DFT results

| formula | space group | system | theory | remark | result |
|---|---|---|---|---|---|
| SnS2 | No. 227 | missing Sn atom, in the growth regime where the defect forms most readily | r2SCAN with HSE06 band edges | - | E_f(q = +4, E_F = E_VBM) -0.30 eV; E_f(q = +3, E_F = E_VBM) 0.07 eV; E_f(q = +2, E_F = E_VBM) 0.11 eV; E_f(q = +1, E_F = E_VBM) 1.16 eV; E_f(q = 0, E_F = E_VBM) 2.24 eV; E_f(q = -1, E_F = E_VBM) 4.60 eV |
| CdAs2 | No. 98 | Sn substituting for As, in the growth regime where the defect forms most readily | r2SCAN+rVV10 with HSE06 band edges | further charges may be stable | E_f(q = 0, E_F = E_VBM) 1.52 eV; E_f(q = -1, E_F = E_VBM) 1.77 eV |